DFT results

At the r²SCAN level, the Sb-for-Si substitution at the coincidence interface of Ti(0001) on tetragonal MoSi2(110) (most stable site, one solute atom per 0.71 nm², matched at 4:9 surface cells, rotated by 0.1°, Ti strained by 2.8% and 2.5%) (remark: an idealized interface, with no sites tried inside the Ti; a lower structure may exist; a lower, rearranged form isn't counted) shows a closest Sb-Mo separation at the solute atom of 2.66 Å, a closest Sb-Si separation at the solute atom of 2.73 Å, a closest Sb-Ti separation at the solute atom of 2.74 Å and a Voronoi cell volume of the Sb solute of 15.8 Å^3.